mBEEF predicts that tetragonal ZrIr₂Cu (P4/mmm, #123) has an electronic density of states near the Fermi level (within about 0.4 eV) of 0.684 states/eV per atom.
r2SCAN gives tetragonal ordered In₀.₁₂₅Ga₀.₈₇₅ (I4/mmm, #139) an electronic density of states near the Fermi level (within about 0.4 eV) of 0.378 states/eV per atom.
AM05 predicts that Hg substituting for In in InGa2 (Fd-3m) (1 in 8) (remark: doubtful) has an electronic density of states near the Fermi level (within about 0.4 eV) of 0.444 states/eV per atom.
r2SCAN predicts that Pb incorporated on the Ge sublattice (PbGe) in monoclinic BaMnGa₂Ge (P2/m, #10) (substituted fraction x = 1/6) (remark: doubtful) has an electronic density of states near the Fermi level (within about 0.4 eV) of 0.390 states/eV per atom, a spin polarization near the Fermi level of 8.26 %, a net spin magnetization integrated over the cell of 1.799 μ_B and a largest local spin magnetic moment μ_spin of 2.880 μ_B.
LDA gives Au substituting for Cu in RbCu4Se3 (P4/mmm) (1 in 16) an electronic density of states near the Fermi level (within about 0.4 eV) of 0.482 states/eV per atom.
HSE03 gives Cu7Zn (Fm-3m) an electronic density of states near the Fermi level (within about 0.4 eV) of 0.229 states/eV per atom.
MS-B86bl gives a neutral vacancy on the Ti sublattice (VTi) (next to 6 N) in tetragonal Ti₃CN₂ (P4/nmm, #129) (48-site supercell) an electronic density of states near the Fermi level (within about 0.4 eV) of 0.292 states/eV per atom.
HSE06 gives Ga incorporated on the Au sublattice (GaAu) (11-fold site) in hexagonal Au₂Zn₃Sn₂ (P6₃/mmc, #194) (substituted fraction x = 1/12) an electronic density of states near the Fermi level (within about 0.4 eV) of 0.288 states/eV per atom.
optB88-vdW gives Cd incorporated on the In sublattice (CdIn) in trigonal Mg₂Y₃In (P3̄m1, #164) (25% Cd doping) an electronic density of states near the Fermi level (within about 0.4 eV) of 0.915 states/eV per atom.
HSE06 gives orthorhombic Lu₂AuCu (Pmc2₁, #26) an electronic density of states near the Fermi level (within about 0.4 eV) of 0.551 states/eV per atom.
PBEsol gives neutral interstitial Zn (Znᵢ) in tetragonal YRu₂Zn₂C (P4/mmm, #123) (24-site supercell) an electronic density of states near the Fermi level (within about 0.4 eV) of 0.403 states/eV per atom.
PBEsol gives a neutral vacancy on the Ti sublattice (VTi) in rhombohedral TiMo₂Si₂C₅ (R3m, #160) (40-site supercell) an electronic density of states near the Fermi level (within about 0.4 eV) of 0.363 states/eV per atom.
PBEsol gives a neutral Zn vacancy (site 2 of 2) in ZrTiIr2Co2Zn2 (P-4m2) (32-atom cell) an electronic density of states near the Fermi level (within about 0.4 eV) of 0.510 states/eV per atom.
PBEsol gives a neutral vacancy on the Sn sublattice (VSn) (4-fold site) in hexagonal Au₂Sn₃ (P6₃/mmc, #194) (40-site supercell) an electronic density of states near the Fermi level (within about 0.4 eV) of 0.407 states/eV per atom.
vdW-DF2 predicts that Ir incorporated on the Ru sublattice (IrRu) in tetragonal Ca₂RuNiGe₂ (P4̄m2, #115) (substituted fraction x = 1/4) has an electronic density of states near the Fermi level (within about 0.4 eV) of 0.662 states/eV per atom.
HSE06 gives Si incorporated on the As sublattice (SiAs) (next to 6 Rh and 3 Sc) in trigonal ScRhAs (P31m, #157) (substituted fraction x = 1/9) an electronic density of states near the Fermi level (within about 0.4 eV) of 0.458 states/eV per atom.
TM gives tetragonal Ca₄MgGa₃ (P4/mmm, #123) an electronic density of states near the Fermi level (within about 0.4 eV) of 0.480 states/eV per atom.
TM gives Na incorporated on the Pt sublattice (NaPt) in cubic PtIn₂ (Fm3̄m, #225) (substituted fraction x = 1/8) an electronic density of states near the Fermi level (within about 0.4 eV) of 0.403 states/eV per atom.
LDA gives 1T-TiSe₂ an electronic density of states near the Fermi level (within about 0.4 eV) of 0.371 states/eV per atom.
LDA predicts that Re substituting for Si in 1T-SiTe2 (P-3m1) (1 in 9) has an electronic density of states near the Fermi level (within about 0.4 eV) of 0.543 states/eV per atom.
HSE06 predicts that the neutral N interstitial (Nᵢ) in rhombohedral Nb₃Mo₃SnGe (R3, #146) (32-site supercell) has an electronic density of states near the Fermi level (within about 0.4 eV) of 0.334 states/eV per atom.
HSE06 gives W incorporated on the Ta sublattice (WTa) in tetragonal TaNi₆Ga (P4/mmm, #123) (substituted fraction x = 1/4) (remark: doubtful: the average over energy may be far from the value at the Fermi level itself, and can even change the other way) an electronic density of states near the Fermi level (within about 0.4 eV) of 0.262 states/eV per atom.
rVV10 predicts that Br incorporated on the Te sublattice (BrTe) (site 4 of 9) in monoclinic InSb₅Te₉ (Cm, #8) (5.56% Br doping) has an electronic density of states near the Fermi level (within about 0.4 eV) of 0.234 states/eV per atom.
r2SCAN predicts that Pb substituting for Ti (site 1 of 7) in Ti7WC6N2 (Pm) (1 in 14) has an electronic density of states near the Fermi level (within about 0.4 eV) of 0.297 states/eV per atom.
N12 gives Fe3C-type Pt₃Si an electronic density of states near the Fermi level (within about 0.4 eV) of 0.324 states/eV per atom.
optB88-vdW gives In2Ag2Au2BiSb (Amm2) an electronic density of states near the Fermi level (within about 0.4 eV) of 0.395 states/eV per atom.
PBEsol gives a neutral vacancy on the Cu sublattice (VCu) (site 2 of 5) in orthorhombic SrMgCu₁₀ (Pmmm, #47) (24-site supercell) an electronic density of states near the Fermi level (within about 0.4 eV) of 0.344 states/eV per atom.
r2SCAN predicts that trigonal Cr₄TiSe₈ (P3̄m1, #164) has an electronic density of states near the Fermi level (within about 0.4 eV) of 0.309 states/eV per atom, a spin polarization near the Fermi level of 56.44 % and a largest local spin magnetic moment μ_spin of 3.104 μ_B.
vdW-DF3-opt2 predicts that a neutral vacancy on the Ca sublattice (VCa) (3-fold site) in tetragonal Ca₅SbP₂ (I4/mcm, #140) (32-site supercell) has an electronic density of states near the Fermi level (within about 0.4 eV) of 0.234 states/eV per atom.
v2-sregTM predicts that a neutral P vacancy in CaFeIrP2 (I-4m2) (25-atom cell) has an electronic density of states near the Fermi level (within about 0.4 eV) of 0.470 states/eV per atom.
PBEsol predicts that orthorhombic ordered Ta₀.₅Nb₁.₅Ga (Amm2, #38) has an electronic density of states near the Fermi level (within about 0.4 eV) of 0.840 states/eV per atom and a ΔE_mix vs. I4/mmm Nb₂Ga and I4/mmm Ta₂Ga of 0.550 meV/atom.
PBEsol predicts that a neutral Ti-on-Ge antisite in Ti5GeSi2 (Ama2) (32-atom cell) has an electronic density of states near the Fermi level (within about 0.4 eV) of 0.803 states/eV per atom.